First-principles data

Q: What does r2SCAN give for Y6CN2S3 (No. 12)?
A: The ωp is 4.12 eV, the rms band velocity at the Fermi level is 6.70 ×10⁵ m/s, the electrical resistivity times electron MFP is 20.3 ×10⁻¹⁶ Ω m², the smallest intraband plasma frequency is 3.53 eV, the maximum Drude plasma frequency is 4.46 eV and the resistivity–mean free path product along the best axis is 17.8 ×10⁻¹⁶ Ω m².